Computed values

With r²SCAN+rVV10, we obtain for the reaction Si-N + H2O → Si-OH + H-N of one molecule with one Si-N bond in Si36N22C28H54 model of a-SiCN:H at 39 at% H (at one 1.72 Å bond picked as typical, with the attacked Si bonded to 3 N and 1 C, and the leaving N to 1 H and 2 Si at angles of 118° and 128° to the bond, at the transition state) (remark: the glass is a bond-switching model; other bonds change too; leaves out any barrier to the bond's final parting) a distance between the attacked Si and the leaving N of 1.86 angstrom, a distance between the attacked Si and the O of the molecule of 2.62 angstrom, a distance between the O of the molecule and the transferred H of 1.87 angstrom and a N(leaving)–H(transferred) distance of 1.04 angstrom.

With r²SCAN+rVV10, we obtain for the reaction Si-N + HCl → Si-Cl + H-N of one molecule with one Si-N bond in Si40O40N18C10H14 model of amorphous SiOCN with 11 at.% hydrogen (at one 1.72 Å bond picked as typical, with the attacked Si bonded to 2 O and 2 N, and the leaving N to 3 Si at angles of 122° and 127° to the bond, with the molecule beside it, before it reacts) (remark: the glass is a bond-switching model) a distance between the attacked Si and the leaving N of 1.73 angstrom, a distance between the attacked Si and the Cl of the molecule of 3.14 angstrom, a distance between the Cl of the molecule and the transferred H of 1.30 angstrom and a N(leaving)–H(transferred) distance of 3.71 angstrom.

Calculations on the reaction Si-N + H2O → Si-OH + H-N of one molecule with one Si-N bond in silicon-rich hydrogenated amorphous silicon nitride (SiN:H) with 13% H (modelled as Si52N56H16) (at one 1.75 Å bond picked as typical, with the attacked Si bonded to 1 H and 3 N, and the leaving N to 3 Si at angles of 108° and 125° to the bond, in the product) with r²SCAN+rVV10 (remark: the glass is a bond-switching model; the attacked bond doesn't fully break) yield a distance between the attacked Si and the leaving N of 1.93 angstrom, a distance between the attacked Si and the O of the molecule of 1.75 angstrom, a distance between the O of the molecule and the transferred H of 2.15 angstrom and a N(leaving)–H(transferred) distance of 1.03 angstrom.

With r²SCAN+rVV10, we obtain for the reaction Si-N + H2O → Si-OH + H-N of one molecule with one Si-N bond in non-crystalline Si4O5N2 (at one 1.73 Å bond picked as typical, with the attacked Si bonded to 2 O and 2 N, and the leaving N to 3 Si at angles of 131° and 131° to the bond, with the molecule beside it, before it reacts) (remark: a learned potential made the glass) a distance between the attacked Si and the leaving N of 1.73 angstrom, a distance between the attacked Si and the O of the molecule of 5.84 angstrom, a distance between the O of the molecule and the transferred H of 0.97 angstrom and a N(leaving)–H(transferred) distance of 5.03 angstrom.

With r²SCAN+rVV10, we obtain for the reaction Si-N + H2 → Si-H + H-N of one molecule with one Si-N bond in amorphous hydrogenated silicon nitride (SiN:H) with 20 atomic percent hydrogen (simulation cell Si44N62H26) (one typical site with d(Si–N) = 1.71 Å, CN(attacked Si) = 4 N, CN(leaving N) = 3 Si, ∠Si–N–Si = 117° and 126° to this bond, evaluated in the reactant complex) (remark: the glass is a bond-switching model) a distance between the attacked Si and the leaving N of 1.72 angstrom, a Si–H distance (attacked atom to the molecule's attacking atom) of 4.27 angstrom, an internuclear distance r between the attacking and transferred H atoms of the molecule of 0.75 angstrom and a N(leaving)–H(transferred) distance of 3.75 angstrom.

With r²SCAN+rVV10, we obtain for the reaction Si-N + H2O → Si-OH + H-N of one molecule with one Si-N bond in amorphous Si2N2O (at one 1.75 Å bond picked as typical, with the attacked Si bonded to 4 N, and the leaving N to 3 Si at angles of 90° and 151° to the bond, with the molecule beside it, before it reacts) (remark: a learned potential made the glass; other bonds change too) a distance between the attacked Si and the leaving N of 1.75 angstrom, a distance between the attacked Si and the O of the molecule of 3.82 angstrom, a distance between the O of the molecule and the transferred H of 0.98 angstrom and a N(leaving)–H(transferred) distance of 3.13 angstrom.

Calculations on the reaction Si-N + HF → Si-F + H-N of one molecule with one Si-N bond in Si28B24N54C8H10 model of amorphous SiBCN with 8 at.% hydrogen (at one 1.8 Å bond picked for a low transition state, with the attacked Si bonded to 3 N and 1 C, and the leaving N to 3 Si at angles of 100° and 107° to the bond, in the product) with r²SCAN+rVV10 (remark: the glass is a bond-switching model; the attacked bond doesn't fully break) yield a distance between the attacked Si and the leaving N of 2.00 angstrom, a distance between the attacked Si and the F of the molecule of 1.70 angstrom, a distance between the F of the molecule and the transferred H of 2.06 angstrom and a N(leaving)–H(transferred) distance of 1.02 angstrom.

With r²SCAN+rVV10, we obtain for the reaction Si-N + NH3 → Si-NH2 + H-N of one molecule with one Si-N bond in non-crystalline Hf2Si2O5N2 (at one 1.78 Å bond picked for a low transition state and for a low product, with the attacked Si bonded to 3 O and 1 N, and the leaving N to 3 Si at angles of 116° and 120° to the bond, with the molecule beside it, before it reacts) (remark: a learned potential made the glass) a distance between the attacked Si and the leaving N of 1.92 angstrom, a distance between the attacked Si and the N of the molecule of 1.87 angstrom, a distance between the N of the molecule and the transferred H of 1.03 angstrom and a N(leaving)–H(transferred) distance of 2.47 angstrom.

Calculations on the reaction Si-N + HF → Si-F + H-N of one molecule with one Si-N bond in non-crystalline Si3N4 (for one 1.75 Å Si–N linkage taken as typical, its attacked Si starting with 4 bonds to N and its outgoing N with 3 to Si at 113° and 123° to the linkage, once the molecule has reacted) with r²SCAN+rVV10 (remark: a learned potential made the glass; other bonds change too; the molecule splits at another bond first; the attacked bond doesn't fully break) yield a distance between the attacked Si and the leaving N of 1.92 angstrom, a distance between the attacked Si and the F of the molecule of 1.79 angstrom, a distance between the F of the molecule and the transferred H of 2.40 angstrom and a N(leaving)–H(transferred) distance of 1.04 angstrom.